Calculated properties

We ran r2SCAN+rVV10 on Ge_Te in BiSbTe₃ in #10 (ordered-alloy host, defect on the 2n Wyckoff position with 1 Sb and 2 Bi neighbours (mean distance 3.04 Å)) and found that its Ge–Sb nearest-neighbour bond length for charge 0 is 2.79 Å, its Ge displacement from the ideal lattice site, charge state 0 is 0.30 Å, its Ge–Sb nearest-neighbour bond length for charge -2 is 2.78 Å and its Ge displacement from the ideal lattice site, charge state -2 is 0.23 Å.

When an F atom (bonded to C; one of 7 alike) of intact adsorbed octafluorocyclobutane on bare C54-TiSi2(001) (coverage 0.64 per nm²) is calculated with r2SCAN on r2SCAN+rVV10 geometries (remark: the thin slab distorts; the surface is metastable, as it has a lower form; at best metastable, as a reacted form is lower), the Bader charge on F in the ground state is -0.65 e and the CLS_max − CLS_min for F 1s over like atoms (initial state) is 0.29 eV.

When the protolytic elimination of HBr from Ta(OH)₃Br₂ + H₂O to form Ta(OH)₄Br in the gas phase is calculated with transition-state theory with Eckart tunneling on ωB97M-V//ωB97X-D3(BJ) (remark: this method missed its lab check on rates; overstated, as the saddle lies below the reactants), the base-10 logarithm of the limiting high-pressure rate constant k∞ in cm³ molecule⁻¹ s⁻¹ at 100 °C is -12.7, the base-10 logarithm of the limiting high-pressure rate constant k∞ in cm³ molecule⁻¹ s⁻¹ at 200 °C is -13.0, the base-10 logarithm of the limiting high-pressure rate constant k∞ in cm³ molecule⁻¹ s⁻¹ at 300 °C is -13.2 and the base-10 logarithm of the limiting high-pressure rate constant k∞ in cm³ molecule⁻¹ s⁻¹ at 400 °C is -13.3.

When a lone Sn adatom at a square-microfaceted A step on Ir(111) is calculated with transition-state theory on RPBE with r2SCAN+rVV10's prefactor (remark: the same calculation in r2SCAN+rVV10 missed its lab check on barriers; only a scale, as the barrier is under 3 kT), the adatom jump rate per path on the terrace at 250 °C is 8.7e+10 s⁻¹ and the adatom jump rate per path on the terrace at 400 °C is 1.6e+11 s⁻¹.

We ran PBEsol ΔSCF on r2SCAN+rVV10 geometries on an Al atom (in C2H6Al; bonded to 2 C, and to 4 W of the surface) of the adsorbed product of the step AlHMe2 → AlMe2* + H* on clean W(110) (θ = 0.88 nm⁻²) (remark: its lab check passed, but had no case like this; its calibration, in a metal, may not carry over; the product may have lower forms) and found that its EB(Al 2p3/2) (EF = 0, calibrated to one experimental line) is 72.31 eV.

When H_Se in ordered Mg₀.₂₅Zn₀.₇₅Se in #215 (alloy with ordered site occupancies) is calculated with r2SCAN, the net atomic charge of H from Bader analysis, defect charge state +1 is -0.61 e and the net atomic charge of H from Bader analysis, defect charge state -1 is -0.61 e.

When the reaction Ru(chd)(CO)3* → Ru(chd)(CO)2* + CO* on Ru/Si-terminated CsCl-type RuSi(110) precovered with 12.9 Si per nm² (1.7 nm² cell, chd: 1,3-cyclohexadiene) is calculated with rev-vdW-DF2 (remark: this method missed its lab check on clean surfaces' barriers; the clean surface was searched harder than the layer; it binds differently on the clean surface), the ETS(covered) − ETS(clean), both relative to the gas phase is 1.72 eV.

When Bi_Ni in a-Ni₅₀Ta₅₀ (averaged over sites) is calculated with r2SCAN (remark: a learned potential made the glass), the q_Bader(Bi) is -0.49 e, the Bader volume of Bi is 20.9 Å3, the Bi magnetic moment is 0 Bohr magnetons and the NN distance around Bi is 2.47 Å.